crystal & symmetry & system & theory & remark & ¹⁸³W Fermi contact coupling a_iso [MHz] \\
\hline
ordered Hf₀.₅Zr₀.₅O₂ & Pc & W-on-Hf substitution neighboring a La-on-Zr substitution, polar orthorhombic phase, Hf and Zr in alternate (001) planes, charge -3, spin 1, about C1 symmetry, nucleus: W with 6 O at 2.07 to 2.29 Å and 1 Zr at 2.85 Å, part of the defect and with the most spin & HSE06 hybrid DFT & transition-metal guests' couplings missed their lab check; much of the isotropic part may be the PAW potential's error; the PAW potential made test molecules' isotropic parts too large; the orbital term is left out, and may be large; the isotropic part lacks core polarization; in a test radical the isotropic part was over 25% off the all-electron value & -147 \\
InGaZnO4 & P2/m & W on In's site, Ga and Zn ordered in rows, charge +1, spin 1, on the In site with 6 O at a mean 2.19 Å, about C2h symmetry, nucleus: W with 6 O at 2.02 to 2.13 Å, part of the defect and with the most spin & HSE06 hybrid DFT & transition-metal guests' couplings missed their lab check; sensitive to the k-mesh; much of the isotropic part may be the PAW potential's error; the PAW potential made test molecules' isotropic parts too large; rough, as it's sensitive to the k-mesh; the orbital term is left out, and may be large; the isotropic part lacks core polarization; in a test radical the isotropic part was over 25% off the all-electron value & -110 \\